A neutral magnesium interstitial in trigonal AlCuMg$_3$PdY$_3$ in P3, #143 (27-atom simulation cell, with respect to the elemental phases) was studied in r²SCAN, where its defect formation energy equals 1.46 eV.

A sulfur dopant on a chlorine site in tetragonal Br$_5$ClRb$_2$Zr in I4mm, #107 (substituted fraction x = 1/4) was studied in GGA-PBEsol, where its net spin moment of the cell equals 1 μB and its largest spin moment on one atom equals 0.447 μB.

Within HSE06, the (101) surface of tetragonal Hf$_5$PtZn$_4$ intermetallic in P4/mmm, #123 (slab thickness = 9.7 Å) is found to have a theoretical band gap of 0.00 eV.

Within HSE06, a (11-20) film of IrCu3Al6 (about 8 Å thick, with Co for the outermost Al) is found to have a net moment of 0.58 μB per atom.

hexagonal AlGa$_2$N$_2$P in P6$_3$mc, #186 was studied in r²SCAN, where its energy of formation equals -0.64 eV per atom.

Within GGA-PBEsol, a neutral molybdenum vacancy in a sheet of WMoS$_4$ (tungsten molybdenum sulfide) (24-atom simulation cell, with respect to the elemental phases) is found to have a defect formation energy of 7.41 eV.

Within r²SCAN, orthorhombic BaCa$_2$ZnSe$_4$ (barium calcium zinc selenide) in Cmcm, #63 is found to have an energy of formation of -1.94 eV per atom.

A neutral titanium antisite on the aluminum site in full-Heusler AlMn$_2$Ti (periodic cell with 32 atoms) was studied in N12, where its density of states within about 0.4 eV of the Fermi level equals 0.924 states/eV per atom, its spin polarisation near the Fermi level equals -64.53 % and its largest spin moment on one atom equals 1.704 μB.